When Zn replacing Mg in Mg2YPd5 [I4/mmm, No. 139] (1 in 8) is calculated with r2SCAN+rVV10 (remark: doubtful: it includes the strain energy of another functional's geometry), the substitution energy E_sub is 0.09 eV.
When Na replacing Zr in Zr2Fe2In [P4/mbm, No. 127] (1 in 12) is calculated with MS-PBEl (remark: doubtful: it includes the strain energy of another functional's geometry), the substitution energy E_sub is 2.81 eV.